| Compound | Space group | Theory | ρ [g/cm^3] | Energy relative to competing phases [meV per atom] | E<sub>coh</sub> [eV atom⁻¹] |
|---|---|---|---|---|---|
| Cs2Cu2TiSe4 | P42/mcm | r2SCAN+rVV10 | 5.20 | -61 | 3.99 |